First-principles data

| compound | space group | method | remark | ΔEf [eV/atom] | experiment |
|---|---|---|---|---|---|
| La3Pd2 | I4/mmm | LDA | doubtful: it includes the strain energy of another functional's geometry | -0.54 | - |
| La2Cu3Sn6 | I4mm | N12 | doubtful: it includes the strain energy of another functional's geometry | -0.48 | - |
| AgPtAu6 | I4/mmm | MS0 | - | 0.00 | - |
| ZnMoO4 | I41/a | WC | doubtful: it includes the strain energy of another functional's geometry | -1.75 | ZnMoO4 (P-1): formation enthalpy = -1139.7 kJ/mol |
| YSeCl | Pmmn | rev-vdW-DF2 | - | -2.17 | - |
| Heusler NbCo2Al | Fm-3m | PBEsol | - | -0.41 | - |
| ordered MgGeP1.5As0.5 | Pm | mBEEF | doubtful: it includes the strain energy of another functional's geometry | -0.30 | - |
| TaPt2SSe5 | P3m1 | MACE-MPA-0 (machine-learned potential) | doubtful: it includes the strain energy of another functional's geometry | -0.48 | - |
| ordered Ti5Zn4Al0.5Ga0.5 | I4/mmm | PBEsol | - | -0.27 | - |
| MgMnTeO6 | P312 | PBEsol | not the ground state | -1.76 | - |
| CaScAu | P-62m | PET-OMat-S (machine-learned potential) | doubtful: it relaxed to a cell whose proportions differ from the given one's by over 8% | -0.38 | - |
| Ti3Ag3Ir2 | R-3m | HSE06 | doubtful: it includes the strain energy of another functional's geometry | -0.04 | - |
| WNi7 | Fm-3m | SevenNet-l3i5 (machine-learned potential) | - | -0.05 | - |
| Sc3In2Ga2N7 | R3m | MACE-MPA-0 (machine-learned potential) | - | -0.74 | - |
| MnFe6Ni7 | P4/mmm | BEEF-vdW | doubtful: it includes the strain energy of another functional's geometry | -0.02 | - |
| BaPdAs | P-6m2 | PBEsol | - | -0.95 | - |
| HfAu4Hg | C2/m | GAM | - | -0.04 | - |
| ScBiGa2O6 | P-3 | r2SCAN | - | -2.31 | - |
| Ga2CuAgO4 | P-6m2 | RPA@r2SCAN | - | -1.50 | - |
| YbPt5 | Cm | PET-OMat-S (machine-learned potential) | - | -0.62 | - |
| BaSn | R-3m | LDA | doubtful: it includes the strain energy of another functional's geometry | -0.33 | - |
| Cu2ZnPbSe4 | I-42m | vdW-DF-cx | - | -0.22 | - |
| Cu2CdSnSe4 | Ama2 | r2SCAN | - | -0.38 | - |
| Al6GaP4As3 | R3m | PBEsol | - | -0.49 | - |
| La2Pd2Sn | P4/mbm | PBEsol | - | -0.90 | - |
| V3PdN | Pm-3m | RPA@r2SCAN | doubtful: it includes the strain energy of another functional's geometry | -0.66 | - |
| TaFe2B4 | Immm | r2SCAN | doubtful: it includes the strain energy of another functional's geometry | -0.41 | - |
| CaPdSi2Ge | I4mm | optB86b-vdW | doubtful: it includes the strain energy of another functional's geometry | -0.50 | - |
| In4Al3N6Sb | R3m | PET-OMAD-S (machine-learned potential) | - | -0.32 | - |
| AgCo3Al4 | P4/mmm | PBEsol | - | -0.49 | - |
| ordered Cd0.25Zn0.75S0.75Se0.25 | Pmm2 | LDA | doubtful: it includes the strain energy of another functional's geometry | -0.76 | - |
| Mo2IrCo5 | Amm2 | r2SCAN | - | 0.01 | - |